amorphous InGaZnO4 with 6.9 OH per nm², loss peak (mostly the O-H stretch of OH bonded to Ga and In; the lower in wavenumber of 2 such) in the infrared difference spectrum (after less before, reacting groups only, field normal to the surface, 20 cm-1 line width) of the step O-H* + AlMe3 → O-AlMe2* + CH4, 1.2 nm² cell
functional: r2SCAN+rVV10
remark: not checked against measurements; one small patch, and a learned potential made the glass; the product may have lower forms
per-cell reduction in infrared intensity I_IR, from peak height as a single-line equivalent: 11 km/mol

otherwise hydrogen-covered silicon (110) face, loss peak (mostly the symmetric C-H stretch of CH3 bonded to Si) in the infrared difference spectrum (after less before, reacting groups only, field normal to the surface, 20 cm-1 line width) of the step SiH2CH3* → SiH* + CH4(g) (at two bonded surface atoms (Si-SiH2CH3 and Si-H)), 1.3 nm² cell
functional: r2SCAN+rVV10
remark: not checked against measurements; the product may have lower forms
per-cell reduction in infrared intensity I_IR, from peak height as a single-line equivalent: 2.7 km/mol